First-principles data

[rev-vdW-DF2] MnSnS3 (P21/m): density = 3.869 g/cm³, mean distance to the nearest neighbour = 2.405 Å, lattice constant a = 7.223 Å, lattice constant b = 3.638 Å, lattice constant c = 9.026 Å, β of the conventional cell = 102.4 °